Compound; Space group; Theory; Compression modulus [GPa]; experimental value
Zn2SeTe; P3m1; DFT-PBEsol; 56; -
In3Al2GaN6; P31m; DFT (LDA); 170; -
Ta2GaScO8; Cm; SevenNet-0 (machine-learned potential); 108; -
GeBiSbSe4; R3m; DFT (LDA); 48; -
AlMo2WN4; Cm; PET-OMat-S (machine-learned potential); 85; -
zinc-blende SiGe; F-43m; GFN1-xTB (tight binding); 76; -
Ni4MoTi; C2/m; PET-OMat-S (machine-learned potential); 196; -
Al9Sr2Ba3; R3m; PET-MAD-S 1.6 (machine-learned potential); 39; -
Cr2WTiC2; P4mm; MACE-MPA-0 (machine-learned potential); 282; -
Ga3ScZn2O8; R-3m; r2SCAN+D3(BJ); 190; -
Al6PSb4As; Pm; PET-OMat-S (machine-learned potential); 55; -
BiSc3O6; R3; DFT-PBEsol; 157; -
Al2Ga3BP6; Cm; PET-OMAD-S (machine-learned potential); 89; -
AlInP2; Cm; GFN1-xTB (tight binding); 69; -
PtCuAl4; R-3m; PET-OMAD-S (machine-learned potential); 107; -
Ti2HfN3; I4/mmm; DFT-PBEsol; 286; -
Ag3NaI4; P-43m; DFT-PBE; 21; -
GaIn2Te2Se; P3m1; DFT-PBEsol; 50; -
ZrLa2BaO6; P21/c; MACE-MPA-0 (machine-learned potential); 87; -
LaAgMg2; Fm-3m; DFT-PBEsol; 50; -
Al2Ga2InN5; Cm; PET-OMat-S+D3(BJ) (machine-learned potential); 173; -
NiCoGeSi; Pmc21; SevenNet-l3i5 (machine-learned potential); 167; -
PdPtCo2; Pmmm; DFT-PBE; 196; -
CsKAs2F12; P-1; SevenNet-l3i5 (machine-learned potential); 14; -
Ga4InAs3Sb2; Cm; MACE-MPA-0 (machine-learned potential); 51; -
CuInSe2; R3m; PET-OMat-S (machine-learned potential); 50; CuInSe2 (chalcopyrite, I-42d): bulk modulus = 48 GPa
In3Ga4AlSe8; P3m1; PET-OMat-S+D3(BJ) (machine-learned potential); 30; -
Si3GeN4O2; P1; SevenNet-0 (machine-learned potential); 117; -
BiLi2SbO6; R3; SevenNet-l3i5 (machine-learned potential); 68; -
Mn3Pt2CoFe2; C2/m; MACE-MPA-0 (machine-learned potential); 137; -
nickel; Fm-3m; MEAM (force field); 188; bulk modulus = 177 GPa (298 K)
NbTa2C3; Immm; PET-MAD-S 1.6 (machine-learned potential); 244; -